HSE06 predicts that AuCuI<sub>4</sub> (P4<sub>2</sub>/mcm, tetragonal) has a calculated band gap of 1.11 eV.
PBEsol+DMFT at 600 K with a fixed double counting, paramagnetic gives tetragonal CoSe (double counting: fixed, kelvin: 600) an energy gap from paramagnetic DMFT of 0.0 eV, a mass enhancement m*/m from DFT+DMFT of 1.7, a linear specific-heat coefficient γ (DMFT, per f.u.) of 13.6 mJ/(mol K²), a largest long-lived local moment along one axis in paramagnetic DMFT of 0.5 μ_B and a max. local √⟨m_z²⟩ (DMFT) of 1.61 μ_B.
r2SCAN predicts that ThAgKS<sub>3</sub> (Cmcm, orthorhombic) has a magnetization M of 0.00 Bohr magnetons per atom.
r2SCAN+U gives Mn<sub>4</sub>O<sub>7</sub> (P-1, triclinic) a magnetization M of 1.27 Bohr magnetons per atom.
r2SCAN predicts that Pd<sub>3</sub>Li<sub>2</sub>O<sub>7</sub> (C2/m, monoclinic) has a crystal density of 5.69 g/cm³, an energy above the convex hull of competing phases of 64 meV/atom and an E<sub>coh</sub> per atom of 3.85 eV atom⁻¹.
r2SCAN gives BeOs<sub>2</sub>Re<sub>4</sub>B<sub>2</sub> (Pbcn, orthorhombic) an incompressibility of 373 GPa.
r2SCAN gives Mn<sub>2</sub>Ba<sub>2</sub>GeSb<sub>3</sub> (Imm2, orthorhombic) an atomic volume of 30.5 Å³/atom.
r2SCAN+rVV10 gives CsSn2I5 (P4/mmm) a crystal density of 4.88 g/cm³ and an E<sub>coh</sub> per atom of 2.64 eV atom⁻¹.
HSEsol predicts that TaFrCl<sub>6</sub> (C2/c, monoclinic) has a magnetization M of 0.00 Bohr magnetons per atom.
PBE gives erbium iridium boride (ErIr3B2) (P6/mmm) a modulus of elasticity in shear of 129.1 GPa and an E-modulus of 331 GPa.
r2SCAN gives BeLu<sub>2</sub>O<sub>4</sub> (P2<sub>1</sub>/m, monoclinic) an E<sub>form</sub> of -3.55 eV atom⁻¹.
r2SCAN predicts that Zr<sub>5</sub>Li<sub>2</sub>N<sub>7</sub> (R3m, rhombohedral) has a calculated band gap of 0.00 eV.